First-principles data

compound, case, method, result
second transition state in the aqueous cleavage of the Si-N bond of Si(NH2)3-NH2 (a cluster model of silicon nitride) by HF with H3O⁺, "3 further explicit waters, etchant at 1 mol/L, its parts already together, associative path; at this point: H transfer", ωB97M-V/SMD//B3LYP-D4, Si-N WBO (bond to leaving group) 0.51; intrinsic atomic orbital (IAO) charge on the Si center 1.74 e; IAO charge on the leaving N -0.80 e
"second intermediate in the aqueous cleavage of the Si-N bond of SiF-NH at a corner of the cage Si4(NH)6, whose other corners bear H (a cluster model of silicon nitride) by F⁻", "3 further explicit waters, etchant at 1 mol/L, associative path; at this point: adduct", ωB97M-V/SMD//B3LYP-D4, Si-N WBO (bond to leaving group) 0.41; intrinsic atomic orbital (IAO) charge on the Si center 1.85 e; IAO charge on the leaving N -0.98 e
third intermediate in the aqueous cleavage of the Si-N bond of Si(OSiH3)(NH2)2-NHSiH3 (a cluster model of silicon oxynitride) by HF2⁻, "3 further explicit waters, etchant at 1 mol/L, associative path; at this point: adduct", ωB97M-V/SMD//B3LYP-D4, Si-N WBO (bond to leaving group) 0.40; intrinsic atomic orbital (IAO) charge on the Si center 1.79 e; IAO charge on the leaving N -0.95 e; WBI of the newly formed Si–F bond 0.49
third transition state in the aqueous cleavage of the Si-N bond of Si(NH2)3-N(SiH3)2 (a cluster model of silicon nitride) by F⁻ with NH4⁺, "3 further explicit waters, etchant at 1 mol/L, its parts already together, associative path; at this point: Si-F forms", ωB97M-V/SMD//B3LYP-D4, Si-N WBO (bond to leaving group) 0.64; intrinsic atomic orbital (IAO) charge on the Si center 1.72 e; IAO charge on the leaving N -1.33 e; forming-bond Si–F Wiberg index 0.19
the second intermediate in the aqueous cleavage of the Si-N bond of SiF3-N(SiH3)2 (a cluster model of silicon nitride) by HF2⁻, "3 further explicit waters, etchant at 1 mol/L, associative path; at this point: adduct", ωB97M-V/SMD//B3LYP-D4, Si-N WBO (bond to leaving group) 0.59; intrinsic atomic orbital (IAO) charge on the Si center 1.95 e; IAO charge on the leaving N -1.33 e
the second intermediate in the aqueous cleavage of the Si-N bond of Si(NH2)3-NH2 (a cluster model of silicon nitride) by HF2⁻, "3 further explicit waters, etchant at 1 mol/L, associative path; at this point: adduct", ωB97M-V/SMD//B3LYP-D4, Si-N WBO (bond to leaving group) 0.41; intrinsic atomic orbital (IAO) charge on the Si center 1.77 e; IAO charge on the leaving N -0.78 e; WBI of the newly formed Si–F bond 0.48
the fourth transition state in the aqueous cleavage of the Si-N bond of Si(NH2)2F-NHSiH3 (a cluster model of silicon nitride) by HF, "4 further explicit waters, etchant at 1 mol/L, associative path; at this point: H transfer", ωB97M-V/SMD//B3LYP-D4, Si-N WBO (bond to leaving group) 0.51; intrinsic atomic orbital (IAO) charge on the Si center 1.85 e; IAO charge on the leaving N -1.03 e
the first transition state in the aqueous cleavage of the Si-N bond of Si(NH2)3-NHSiH3 (a cluster model of silicon nitride) by water, "3 further explicit waters, in pure water, associative path; at this point: Si-O forms", ωB97M-V/SMD//B3LYP-D4, Si-N WBO (bond to leaving group) 0.77; intrinsic atomic orbital (IAO) charge on the Si center 1.74 e; IAO charge on the leaving N -1.19 e; forming-bond Si–O Wiberg index 0.13
Si(NH2)2(OH)-NHSiH3 (silicon nitride cluster model) + H2O at the first intermediate of H2SO4-assisted Si-N cleavage in aqueous solution, "3 further explicit waters, etchant at 1 mol/L, its parts already together, associative path; at this point: adduct", ωB97M-V/SMD//B3LYP-D4, Si-N WBO (bond to leaving group) 0.83; intrinsic atomic orbital (IAO) charge on the Si center 1.79 e; IAO charge on the leaving N -1.18 e
third transition state in the aqueous cleavage of the Si-N bond of Si(NH2)2F-NHSiH3 (a cluster model of silicon nitride) by H2O2 (keeping its O-O bond), "3 further explicit waters, etchant at 1 mol/L, associative path; at this point: 2 H transfers", ωB97M-V/SMD//B3LYP-D4, Si-N WBO (bond to leaving group) 0.80; intrinsic atomic orbital (IAO) charge on the Si center 1.81 e; IAO charge on the leaving N -1.17 e
second transition state in the aqueous cleavage of the Si-N bond of Si(OSiH3)(NH2)2-NHSiH3 (a cluster model of silicon oxynitride) by F⁻, "3 further explicit waters, etchant at 1 mol/L, associative path; at this point: H transfer", ωB97M-V/SMD//B3LYP-D4, Si-N WBO (bond to leaving group) 0.48; intrinsic atomic orbital (IAO) charge on the Si center 1.78 e; IAO charge on the leaving N -1.03 e
first transition state in the aqueous cleavage of the Si-N bond of SiH(NH2)2-NHSiH3 (a cluster model of hydrogen-rich nitride or polysilazane) by HF, "3 further explicit waters, etchant at 1 mol/L, associative path; at this point: Si-F forms", ωB97M-V/SMD//B3LYP-D4, Si-N WBO (bond to leaving group) 0.83; intrinsic atomic orbital (IAO) charge on the Si center 1.52 e; IAO charge on the leaving N -1.19 e; forming-bond Si–F Wiberg index 0.05
first intermediate in the aqueous cleavage of the Si-N bond of Si(NHSiH3)2(NH2)-NHSiH3 (a cluster model of silicon nitride) by acid hydrolysis with H3O⁺, "3 further explicit waters, etchant at 1 mol/L, associative path; at this point: adduct", ωB97M-V/SMD//B3LYP-D4, Si-N WBO (bond to leaving group) 0.76; intrinsic atomic orbital (IAO) charge on the Si center 1.71 e; IAO charge on the leaving N -1.15 e; WBI of the newly formed Si–O bond 0.39
second intermediate in the aqueous cleavage of the Si-N bond of Si(NH2)2F-NHSiH3 (a cluster model of silicon nitride) by HF with H3PO4, "3 further explicit waters, etchant at 1 mol/L, its parts already together, associative path; at this point: adduct", ωB97M-V/SMD//B3LYP-D4, Si-N WBO (bond to leaving group) 0.85; intrinsic atomic orbital (IAO) charge on the Si center 1.91 e; IAO charge on the leaving N -1.18 e
the fifth intermediate in the aqueous cleavage of the Si-N bond of Si(NH2)3-N(SiH3)2 (a cluster model of silicon nitride) by H3PO4, "3 further explicit waters, etchant at 1 mol/L, associative path; at this point: adduct", ωB97M-V/SMD//B3LYP-D4, Si-N WBO (bond to leaving group) 0.44; intrinsic atomic orbital (IAO) charge on the Si center 1.72 e; IAO charge on the leaving N -1.09 e
third transition state in the aqueous cleavage of the Si-N bond of SiH(NH2)2-NHSiH3 (a cluster model of hydrogen-rich nitride or polysilazane) by H3PO4, "3 further explicit waters, etchant at 1 mol/L, associative path; at this point: Si-O forms and H transfer", ωB97M-V/SMD//B3LYP-D4, Si-N WBO (bond to leaving group) 0.68; intrinsic atomic orbital (IAO) charge on the Si center 1.48 e; IAO charge on the leaving N -1.19 e; forming-bond Si–O Wiberg index 0.43
the first transition state in the aqueous cleavage of the Si-N bond of Si(OH)2-NH in the ring Si(OH)2NH(SiH2NH)3 (a cluster model of silicon nitride) by water (helped by H3PO4), "3 further explicit waters, etchant at 1 mol/L, associative path; at this point: Si-O forms", ωB97M-V/SMD//B3LYP-D4, Si-N WBO (bond to leaving group) 0.50; intrinsic atomic orbital (IAO) charge on the Si center 1.84 e; IAO charge on the leaving N -0.94 e; forming-bond Si–O Wiberg index 0.19
the second intermediate in the aqueous cleavage of the Si-N bond of Si(CH3)(OH)2-NHSiH3 (a cluster model of SiCN) by F⁻, "3 further explicit waters, etchant at 1 mol/L, associative path; at this point: adduct", ωB97M-V/SMD//B3LYP-D4, Si-N WBO (bond to leaving group) 0.34; intrinsic atomic orbital (IAO) charge on the Si center 1.80 e; IAO charge on the leaving N -0.96 e; WBI of the newly formed Si–F bond 0.49
first intermediate in the aqueous cleavage of the Si-N bond of Si(NH2)3-NHSiH3 (a cluster model of silicon nitride) by HF with acetic acid, "3 further explicit waters, etchant at 1 mol/L, its parts already together, associative path; at this point: adduct", ωB97M-V/SMD//B3LYP-D4, Si-N WBO (bond to leaving group) 0.71; intrinsic atomic orbital (IAO) charge on the Si center 1.75 e; IAO charge on the leaving N -1.16 e; WBI of the newly formed Si–F bond 0.44
the first transition state in the aqueous cleavage of the Si-N bond of Si(OPO(OH)2)(OH)2-NHSiH3 (a cluster model of nitride in phosphoric acid) by water, "3 further explicit waters, in pure water, associative path; at this point: Si-O forms", ωB97M-V/SMD//B3LYP-D4, Si-N WBO (bond to leaving group) 0.51; intrinsic atomic orbital (IAO) charge on the Si center 1.88 e; IAO charge on the leaving N -0.95 e; forming-bond Si–O Wiberg index 0.22
the fifth intermediate in the aqueous cleavage of the Si-N bond of Si(NH2)F2-N(SiH3)2 (a cluster model of silicon nitride) by HF2⁻, "3 further explicit waters, etchant at 1 mol/L, associative path; at this point: adduct", ωB97M-V/SMD//B3LYP-D4, Si-N WBO (bond to leaving group) 0.45; intrinsic atomic orbital (IAO) charge on the Si center 1.90 e; IAO charge on the leaving N -1.10 e; WBI of the newly formed Si–O bond 0.60
sixth transition state in the aqueous cleavage of the Si-N bond of Si(NH2)2(OH)-NHSiH3 (a cluster model of silicon nitride) by H2SO4, "3 further explicit waters, etchant at 1 mol/L, its parts already together, associative path; at this point: Si-N breaks", ωB97M-V/SMD//B3LYP-D4, Si-N WBO (bond to leaving group) 0.11; intrinsic atomic orbital (IAO) charge on the Si center 1.81 e; IAO charge on the leaving N -1.00 e
fifth intermediate in the aqueous cleavage of the Si-N bond of Si(NH2)2(OH)-N(SiH3)2 (a cluster model of silicon nitride) by HF, "3 further explicit waters, etchant at 1 mol/L, associative path; at this point: adduct", ωB97M-V/SMD//B3LYP-D4, Si-N WBO (bond to leaving group) 0.36; intrinsic atomic orbital (IAO) charge on the Si center 1.79 e; IAO charge on the leaving N -1.08 e; WBI of the newly formed Si–F bond 0.47
fourth intermediate in the aqueous cleavage of the Si-N bond of Si(NHSiH3)(NH2)2-NHSiH3 (a cluster model of silicon nitride) by acid hydrolysis with H3O⁺, "3 further explicit waters, etchant at 1 mol/L, associative path; at this point: adduct", ωB97M-V/SMD//B3LYP-D4, Si-N WBO (bond to leaving group) 0.42; intrinsic atomic orbital (IAO) charge on the Si center 1.74 e; IAO charge on the leaving N -0.93 e; WBI of the newly formed Si–O bond 0.76
third intermediate in the aqueous cleavage of the Si-N bond of Si(NHSiH3)2F-NHSiH3 (a cluster model of silicon nitride) by water (helped by HF), "3 further explicit waters, etchant at 1 mol/L, associative path; at this point: adduct", ωB97M-V/SMD//B3LYP-D4, Si-N WBO (bond to leaving group) 0.42; intrinsic atomic orbital (IAO) charge on the Si center 1.79 e; IAO charge on the leaving N -0.94 e; WBI of the newly formed Si–O bond 0.67
the second transition state in the aqueous cleavage of the Si-N bond of Si(NH2)(OH)2-NH2 (a cluster model of silicon nitride) by water, "3 further explicit waters, in pure water, associative path; at this point: H transfer", ωB97M-V/SMD//B3LYP-D4, Si-N WBO (bond to leaving group) 0.43; intrinsic atomic orbital (IAO) charge on the Si center 1.78 e; IAO charge on the leaving N -0.76 e
the third transition state in the aqueous cleavage of the Si-N bond of Si(NH2)2(OH)-NHSiH3 (a cluster model of silicon nitride) by HF2⁻ with NH4⁺, "3 further explicit waters, etchant at 1 mol/L, its parts already together, associative path; at this point: Si-F forms", ωB97M-V/SMD//B3LYP-D4, Si-N WBO (bond to leaving group) 0.77; intrinsic atomic orbital (IAO) charge on the Si center 1.83 e; IAO charge on the leaving N -1.16 e; forming-bond Si–F Wiberg index 0.12
the first transition state in the aqueous cleavage of the Si-N bond of Si(OH)3-NHSiH3 (a cluster model of silicon nitride) by HCl, "3 further explicit waters, etchant at 1 mol/L, its parts already together, associative path; at this point: Si-Cl forms", ωB97M-V/SMD//B3LYP-D4, Si-N WBO (bond to leaving group) 0.55; intrinsic atomic orbital (IAO) charge on the Si center 1.85 e; IAO charge on the leaving N -0.95 e; forming-bond Si–Cl Wiberg index 0.24
third intermediate in the aqueous cleavage of the Si-N bond of Si(NH2)F2-NHSiH3 (a cluster model of silicon nitride) by water, "3 further explicit waters, in pure water, associative path; at this point: adduct", ωB97M-V/SMD//B3LYP-D4, Si-N WBO (bond to leaving group) 0.77; intrinsic atomic orbital (IAO) charge on the Si center 1.91 e; IAO charge on the leaving N -1.20 e; WBI of the newly formed Si–O bond 0.71
fourth intermediate in the aqueous cleavage of the Si-N bond of Si(NH2)2(OH)-NHSiH3 (a cluster model of silicon nitride) by water (helped by H3PO4), "3 further explicit waters, etchant at 1 mol/L, associative path; at this point: adduct", ωB97M-V/SMD//B3LYP-D4, Si-N WBO (bond to leaving group) 0.59; intrinsic atomic orbital (IAO) charge on the Si center 1.74 e; IAO charge on the leaving N -1.12 e
second intermediate in the aqueous cleavage of the Si-N bond of Si(OH)F2-NHSiH3 (a cluster model of silicon nitride) by HF with H3O⁺, "3 further explicit waters, etchant at 1 mol/L, its parts already together, associative path; at this point: adduct", ωB97M-V/SMD//B3LYP-D4, Si-N WBO (bond to leaving group) 0.44; intrinsic atomic orbital (IAO) charge on the Si center 2.00 e; IAO charge on the leaving N -0.94 e
third intermediate in the aqueous cleavage of the Si-N bond of Si(SiH3)(NH2)2-NHSiH3 (a cluster model of silicon-rich nitride) by H3PO4, "3 further explicit waters, etchant at 1 mol/L, associative path; at this point: adduct", ωB97M-V/SMD//B3LYP-D4, Si-N WBO (bond to leaving group) 0.42; intrinsic atomic orbital (IAO) charge on the Si center 1.36 e; IAO charge on the leaving N -0.94 e; WBI of the newly formed Si–O bond 0.66